Ti3Ir5 (Cmmm) by DFT-r2SCAN -> elastic constant (C11) 400 GPa, elastic constant (C12) 214 GPa, elastic constant (C13) 222 GPa, elastic constant (C22) 417 GPa, elastic constant (C23) 191 GPa, elastic constant (C33) 417 GPa
RbAmO2(CO3) (P63/mmc) by DFT-r2SCAN -> mean Bader basin volume (Rb) 24.4 Å³, mean Bader basin volume (Am) 15.4 Å³, mean Bader basin volume (C) 3.3 Å³, mean Bader basin volume (O) 15.5 Å³
BaTaTeO6 (P-31c) by DFT-r2SCAN -> elastic constant (C11) 183 GPa, elastic constant (C12) 134 GPa, elastic constant (C13) 43.1 GPa, elastic constant (C33) 85.1 GPa, elastic constant (C44) 28.4 GPa, elastic constant (C15) 12.4 GPa
NiCu2Au4 (I4/mmm) by DFT-r2SCAN -> electrons per atom (filled shells, Ni 3d) 9.0, band centre from the Fermi level (filled shells, Ni 3d) -1.06 eV, electrons per atom (filled shells, Cu 3d) 9.8, band centre from the Fermi level (filled shells, Cu 3d) -2.47 eV, electrons per atom (filled shells, Au 5d) 9.7, band centre from the Fermi level (filled shells, Au 5d) -4.59 eV
FrBeF3 (Pnma) by r²SCAN shifted to the HSE06 gap + spin-orbit coupling -> refractive index at 589 nm (along a) 1.46, refractive index at 589 nm (along b) 1.46, refractive index at 589 nm (along c) 1.47
C15H15NO4S (P-1) by r²SCAN+rVV10 -> electron effective mass 11.00 electron masses
CsUF5 (Imma) by DFT-HSE06 -> calculated band gap 3.74 eV
BiRhS2 (P3m1) by r²SCAN+rVV10 -> states at the Fermi level 0.17 per eV per atom
Ba3(BO3)2 (barium orthoborate) (R-3c) by DFT-r2SCAN -> electron density of states mass 0.51 m_e, effective density of conduction states at 300 K 9.2e+18 per cm³, distance to the next conduction band 0.31 eV, hole mass 16 m_e, hole density of states mass 25 m_e, effective density of valence states at 300 K 3e+21 per cm³
Sr4In2Ga (R-3m) by DFT-r2SCAN -> mean Bader basin volume (Sr) 24.8 Å³, mean Bader basin volume (In) 61.0 Å³, mean Bader basin volume (Ga) 38.4 Å³
Hf4Co4Si7 (I4/mmm) by DFT-r2SCAN -> formation energy -0.74 eV per atom
Co3RhAl4 (P4/mmm) by DFT-r2SCAN -> formation energy -0.69 eV per atom